{"formula": "trinickel aluminide", "sg": "Pm3̄m", "case": "Oᵢ, most stable site, O next to 4 Ni and 2 Al, O taken from H2O with release of H2", "xc": "RPBE on rescaled r2SCAN geometries", "remark": "not checked against measurements; run without spin, though r2SCAN would give the crystal moments", "solution energy without ZPE correction [eV]": 2.39, "E_sol incl. r2SCAN ZPE [eV]": 2.18}